Simulation summary

r²SCAN run on CaLa2MgIr intermetallic (space group P4/mmm) finished: volume = 33 Å³/atom
r²SCAN run on Hf3IrCu2Al3 (space group P-62m) finished: volume = 16 Å³/atom
r²SCAN run on Al2Ti5C2N (space group R-3m) finished: volume = 13 Å³/atom
r²SCAN run on InGe2NbO8 (space group I-4m2) finished: volume = 11 Å³/atom